DFT results

Task: estimate the r2SCAN result for the recoil ejection of Si(OH)2 from the surface of α-quartz SiO2(0001) with 9.7 geminal silanols per nm² (T = 0 K, supercell area 1.44 nm², outward normal recoil of the whole Si(OH)$_{2}$ species, with its Si atom 1.00 Å deeper than the topmost atom and 2 Si–O bonds to the surface).
Answer: mean length of its Si-O bonds to the surface (before the kick) 1.62 Å, mean Si-O bond length within the group (before the kick) 1.63 Å, mean O-H bond length within the group (before the kick) 0.980 Å, total Bader charge of the group (before the kick) 1.63 e, Bader charge of the kicked Si (before the kick) 3.22 e and mean Bader charge of the O bonded to it (before the kick) -1.62 e

Task: estimate the DD-RSH-CAM result for Mo$_\text{i}$ in As1 Ge1 Se1 (space group Pnna) (remark: this charge state isn't settled).
Answer: distance from the Mo atom to its nearest neighbour, Ge (charge -3) 2.47 Å and distance from the Mo atom to its nearest neighbour, Ge (charge -4) 2.46 Å

Q: What does r2SCAN give for HfO$_{2}$ (polar orthorhombic Pca2₁) doped with Co on 6.25% of the cation sublattice and charge-balanced by vacancies on 3.12% of O sites (σ = 0, Hf$_{30}$Co$_{2}$O$_{62}$ SQS (one configuration), monodomain, direction 1 = longest axis, direction 3 = +P defined from the fluorite structure) (remark: not checked against measurements)?
A: The piezoelectric constant e33 is -1.07 C/m², the piezoelectric constant e31 is -1.69 C/m², the piezoelectric constant e32 is -1.46 C/m², the piezoelectric constant e15 is -0.28 C/m² and the piezoelectric constant e24 is 0.50 C/m².

Task: estimate the PBEsol on HSE06 geometries result for the F$_\text{i}$–H$_\text{i}$ center in monoclinic HfO$_{2}$ (space group P2$_{1}$/c) (charge +1, spin 1/2, about C1 symmetry, nucleus: Hf with 7 O at 2.05 to 2.24 Å, 3.06 Å from the atom with the most spin) (remark: the isotropic part lacks core polarization).
Answer: isotropic ¹⁷⁷Hf hyperfine coupling a -3.99 MHz and axial ¹⁷⁷Hf hyperfine coupling b (A∥ = a + 2b) -0.10 MHz

Task: estimate the r2SCAN result for a Zn atom (bonded to 4 O; 3.90 Å from the defect) at an O vacancy (charge 0; the missing O was bonded to 1 In and 3 Zn; nearest metals Zn at 1.8 Å, Zn at 1.8 Å, Zn at 1.8 Å, In at 2.2 Å and Zn at 3.1 Å) in indium zinc oxide (amorphous, 1 In per 3 Zn) (remark: not checked against measurements; a learned potential made the glass; includes a lasting rearrangement of the glass; with the core hole its sign may differ).
Answer: initial-state Zn 1s binding-energy shift (relative to its element's mean in the defect-free film) -0.17 eV and initial-state Zn 1s binding-energy shift (relative to the same atom without the defect) -0.25 eV

Q: What does r2SCAN-D4//ωB97X-D3(BJ) give for the gas-phase ion-pair formation e⁻ + SiMe2Br2 → SiMe2Br⁺ + Br⁻ + e⁻ (remark: not checked against measurements)?
A: The thermochemical threshold energy at 0 K is 7.51 eV.

Task: estimate the r2SCAN+rVV10//rev-vdW-DF2 result for CHCHCHCCH adsorbed on Al-terminated θ-CuAl2(001) (remark: the same calculation in rev-vdW-DF2 missed its lab check).
Answer: formation energy (against CH4(g) and H2(g)) 5.99 eV

Task: estimate the r2SCAN result for S on C's site in 4H-SiC (space group P63mc) (on the hexagonal site of C, net spin 0 μB at charge +2 and 1 μB at charge +1) (remark: from an extrapolated curve; such values missed their lab check).
Answer: relaxation energy (charge +1, from the geometry of charge +2) 0.39 eV and Huang Rhys factor (charge +1, from the geometry of charge +2) 8.1

Task: estimate the r2SCAN on r2SCAN+rVV10 geometries result for a surface N atom (bonded to 6 Mo; 2.3 Å below the surface's top heavy atom; one of 8 alike) of bare (001)-oriented β-Mo$_{2}$N surface.
Answer: Bader charge of N (ground state) -1.52 e and Bader charge of N (with the core hole, counting its charge) -1.33 e

Task: estimate the r2SCAN on r2SCAN+rVV10 geometries result for a C atom (in C9H21O3Ti; bonded to 3 H and C; one of 6 alike) of the adsorbed product of the step N-H* + Ti(OiPr)4 → N-Ti(OiPr)3* + iPrOH on (0001) face of beta-Si$_{3}$N$_{4}$ bearing 6.0 NH$_{2}$ and 6.0 NH species per square nanometre (coverage 0.67 × 10¹⁴ cm⁻²) (remark: the product may have lower forms).
Answer: Bader charge of C (ground state) -0.01 e, Bader charge of C (with the core hole, counting its charge) -1.11 e, adsorbate's gain of Bader electrons with the core hole (which overstates the charge transfer) 0.11 and range of the initial-state C 1s shifts over the like atoms (highest less lowest) 0.07 eV

Q: What does rev-vdW-DF2 give for one H atom filling a single Ni vacancy 0.2 Å beneath the Al/Ni-terminated (110) facet of NiAl (H sits at the side of the vacancy, whose formation is included) (remark: this method missed its lab check on pure metals)?
A: The substitution energy (H taken from gaseous ½ H2, Ni returned to ferromagnetic solid Ni) is 0.66 eV and the segregation energy (from the like site 4.2 Å deep, negative if this site is favored) is -0.75 eV.

Q: What does rev-vdW-DF2//r2SCAN+rVV10 give for the etch step *MoF4 + *F → MoF5(g) (the Mo is an adatom, and takes F from the terrace) on Mo(110) with 3.6×10¹⁴ F/cm² on its terrace (in-plane supercell area: 1.12 nm2) (remark: not checked against measurements; a higher saddle may lie on the way; its electronic state is in doubt; the open-shell product is less sure)?
A: The overall barrier (largest rise from any state to a later one, desorption included) is 4.93 eV.

Task: estimate the LAK result for interstitial O in a metal/insulator/metal stack of amorphous SiO$_{2}$ between Ru(0001) electrodes, with 1.1 more O per nm² (interface 1, 3.5 Å on the electrode side, density per area 10.5×10¹³ cm⁻²) (remark: one site in one model; only its sign was checked against measurements).
Answer: shift of the electron barrier (positive if the effective work function rises) -0.08 eV

Task: estimate the RPA@PBEsol//r2SCAN+rVV10 result for AlMe2Cl adsorbed on hydroxylated hexagonal La2O3(0001), with 10.0 OH per nm² (coverage 0.83 per nm², intact) (remark: not checked against measurements; one of several forms of this termination; counts from the monomer, though the vapour can be largely dimers; the surface is metastable, as it has a lower form).
Answer: adsorption energy (negative if bound) -2.57 eV

Task: estimate the RPBE on r2SCAN geometries result for substitutional Ta on the Al site at the [001](110) unstable stacking fault in Al1 Ru1 (space group Pm$\bar{3}$m) (remark: not checked against measurements; the reference site may not be converged; the straight path's top, though a path that relaxes sideways is lower).
Answer: segregation energy (on the site nearest the fault plane, negative if bound) 0.719 eV and segregation energy (on the lowest site near the fault, negative if bound) 0.005 eV

Q: What does ωB97M-V/SMD//B3LYP-D4 with no outer waters give for the aqueous conversion of [Sn(HO2)(OH)4(H2O)]⁻ (octahedral, singlet, ligand bound by 1 O, protonated at O) to [Sn(HO2)(OH)4]⁻ (trigonal bipyramidal, singlet, ligand bound by 1 O, protonated at O) (balanced by liquid water; ligand, in any protonation state: peroxide) (remark: not checked against measurements)?
A: The standard Gibbs energy change at 25 °C is -1.5 kJ/mol.

Task: estimate the r2SCAN+rVV10 result for the reaction Si-H + HBr → Si-Br + H2 of one molecule with one Si-H bond in hydrogenated amorphous silicon carbonitride (SiCN:H) with 39% H (modelled as Si36N22C28H54) (at one 1.5 Å bond picked for a low transition state, with the attacked Si bonded to 1 H, 2 N and 1 C, and the leaving H to 1 Si, at the transition state) (remark: the glass is a bond-switching model).
Answer: Bader charge of the attacked Si 2.86 e, Bader charge of the leaving H -0.16 e, Bader charge of the molecule's Br -0.76 e and Bader charge of the transferred H 0.11 e

Q: What does PBE0-D3(BJ) give for gaseous NiCl2(OMe2)?
A: The Ni-Cl distance (centre to ligand) is 2.122 Å, the Ni-O distance (centre to ligand) is 2.020 Å, the intrinsic atomic orbital charge on the central Ni is 1.20 e and the Bader charge on the central Ni is 1.15 e.

Task: estimate the LAK on r2SCAN geometries result for an O atom (bonded to 1 In, 1 Ga and 2 Zn; 3.94 Å from the defect) at interstitial H (charge +1; as a hydroxyl; nearest metals Zn at 2.3 Å, In at 2.6 Å, In at 2.7 Å, In at 2.8 Å and In at 2.9 Å) in amorphous oxide with a metal composition of In:Ga:Zn = 5:1:3 (remark: such values missed their lab check; a learned potential made the glass; the sign means little, as η is near 1).
Answer: quadrupole coupling C_Q of ¹⁷O -2.07 MHz

Task: estimate the rev-vdW-DF2 result for Al(C2H5)2(MeCp) adsorbed on Al/Sc-terminated Al3Sc(111) (remark: this method missed its lab check on binding energies).
Answer: harmonic free energy of adsorption at 10 Pa (200 °C) -0.23 eV, harmonic free energy of adsorption at 10 Pa (300 °C) 0.07 eV and harmonic free energy of adsorption at 10 Pa (400 °C) 0.37 eV

Task: estimate the r2SCAN result for P2 Ru2 Y1 (space group I4/mmm).
Answer: lattice constant a 4.032 Å and lattice constant c 9.568 Å

Task: estimate the ωB97X-D3(BJ) result for the transition state of the gas-phase abstraction Ni(EtCp)2 + OH → Ni(cyclo[C(CHCH3)CHCHCHCH])(EtCp) + H2O (reaction path with spin multiplicity 2).
Answer: magnitude of the imaginary frequency 272 cm-1, total Hirshfeld charge on the first reactant's atoms 0.43 e and net spin population on the first reactant's atoms 1.04

Task: estimate the r2SCAN-D4//ωB97X-D3(BJ) result for the gas-phase dissociative ionization e⁻ + Pt(OAc)2 → Pt(OAc) + OAc⁺ (rearranged) + 2 e⁻ (remark: not checked against measurements).
Answer: thermochemical threshold energy at 0 K 12.75 eV

Task: estimate the transition-state theory on RPBE with PBEsol's prefactor result for one adsorbed Cu atom at a B-type step (triangular microfacet) of Cu(111) with an alternating Cu–Co step edge (remark: the same calculation in r2SCAN+rVV10 missed its lab check on barriers; the added element's arrangement is assumed; only a scale, as the barrier is under 3 kT).
Answer: rate per path of hopping on the terrace (25 °C) 2.1e+11 s⁻¹, rate per path of hopping on the terrace (100 °C) 3.3e+11 s⁻¹, rate per path of hopping on the terrace (250 °C) 5.6e+11 s⁻¹ and rate per path of hopping on the terrace (400 °C) 7.4e+11 s⁻¹

Q: What does r2SCAN give for a Zn atom (neighbours O at 2.01, 2.02, 2.03 and 2.47 Å; H at 1.71 Å; nearest metal Zn at 2.81 Å; 1.71 Å from the defect) at interstitial H (charge -1; as H on metal; nearest metals Zn at 1.7 Å, In at 1.9 Å, Zn at 2.9 Å, In at 2.9 Å and In at 3.4 Å) in amorphous InGaZnO4 of low density (5.53 g/cm³) (remark: such values missed their lab check; a learned potential made the glass; usually not the lowest form at this charge)?
A: The quadrupole coupling C_Q of ⁶⁷Zn is -18.4 MHz and the field-gradient asymmetry η is 0.63.

Task: estimate the CCSD(T)//ωB97X-D3(BJ) result for Br atom loss from gaseous WOBr$_{4}$ to form WOBr$_{3}$ (remark: not checked against measurements; some of this molecule's thresholds have a large triples correction).
Answer: bond dissociation energy at 0 K 2.06 eV

Q: What does optB88-vdW//rev-vdW-DF2 give for Ru(tmm)(CO)3 adsorbed on Ru(0001) (tmm: trimethylenemethane) (remark: the same calculation in rev-vdW-DF2 missed its lab check; some starts fell apart, so it may be short-lived)?
A: The adsorption energy (negative if bound) is -3.22 eV and the formation energy (against Ru(s), CH4(g), H2O(g) and H2(g)) is 6.72 eV.

Q: What does optB88-vdW//rev-vdW-DF2 give for the reaction NO* → N* + O* on Mo/Si-terminated tetragonal MoSi2(110) (remark: not checked against measurements)?
A: The reaction energy (each species adsorbed separately) is -2.62 eV.

Q: What does ωB97X-D3(BJ) give for gaseous Me2S2 (name: dimethyl disulfide)?
A: The zero-point energy is 2.130 eV.

Q: What does TASK give for vacant O site near the boundary between non-crystalline HfO$_{2}$ and non-crystalline SiO$_{2}$ (z = 2.7 Å into a-HfO$_{2}$ (z = 0 at interface 1), bonding neighbors: 3 Hf) (remark: one site in one model; includes a wider rearrangement of the stack; not converged with the cell's size; a lower structure may be missing; the same calculation in HSE06 missed its lab check)?
A: The effective correlation energy U (charge +1) is 0.06 eV.

Q: What does ωB97X-D3(BJ) give for gaseous GaMe(AsH3) (name: (arsine)(methyl)gallium)?
A: The zero-point energy is 1.577 eV.

Q: What does ωB97M-V/C-PCM//B3LYP-D4 give for the aqueous etching reaction in which HF acts with HCl to split the Si–N bond of Si(NH$_{2}$)$_{3}$-NHSiH$_{3}$ (a model cluster for Si3N4) (3 further explicit waters, etchant at 1 mol/L, its parts already together, a second alternative to the lowest path found, associative path) (remark: this method missed its lab check; ωB97M-V's Si-N barriers are far below those from measured etch rates)?
A: The Gibbs energy barrier at 25 °C (largest rise from the reactants or any minimum reached first) is 77.6 kJ/mol.